[Boltzmann equation in PET-OMat, on a structure that the potential relaxed and DFT didn't] CuMoO2 (space group R-3m, no. 166), temperature: 300: largest principal value of the lattice thermal conductivity tensor at 300 K (machine learning interatomic potential, phonon BTE) = 24.57 W/(m K), lowest directional lattice thermal conductivity at 300 K from the Boltzmann transport equation with a machine-learning interatomic potential = 20.74 W/(m K), max-to-min anisotropy ratio of the phonon thermal conductivity at 300 K from BTE calculations with a machine-learned force field = 1.18, orientation-averaged phonon thermal conductivity at 300 K excluding phonon-isotope scattering (BTE with MLIP force constants) = 23.35 W/(m K), off-diagonal fraction κOD/κL at 300 K (phonon Boltzmann transport, MLFF) = 0.31 %, τ_4ph⁻¹/τ_tot⁻¹ for heat-carrying phonons at T = 300 K (machine-learned potential, Boltzmann equation) = 14.7 %
[Boltzmann equation in PET-MAD, on a structure that the potential relaxed and DFT didn't] TlPbCuSiO4 (space group P21/c, no. 14), temperature: 300: largest principal value of the lattice thermal conductivity tensor at 300 K (machine learning interatomic potential, phonon BTE) = 0.79 W/(m K), lowest directional lattice thermal conductivity at 300 K from the Boltzmann transport equation with a machine-learning interatomic potential = 0.33 W/(m K), max-to-min anisotropy ratio of the phonon thermal conductivity at 300 K from BTE calculations with a machine-learned force field = 2.40, average phonon linewidth-to-frequency ratio at 300 K from the Boltzmann transport equation with a machine-learned interatomic potential = 5.00 %, off-diagonal fraction κOD/κL at 300 K (phonon Boltzmann transport, MLFF) = 40.23 %, τ_4ph⁻¹/τ_tot⁻¹ for heat-carrying phonons at T = 300 K (machine-learned potential, Boltzmann equation) = 18.3 %